diamond cubic silicon, Al_{Si}–Fe_{i}, charge +1, spin 2, about Cs symmetry, nucleus: Si with 3 Si at 2.35 to 2.36 Å, 1 Al at 2.46 Å and 1 Fe at 2.80 Å, 2.8 Å from the atom with the most spin | r2SCAN on HSE06 geometries | spin density integrated over the atom's Voronoi cell 0.029 electrons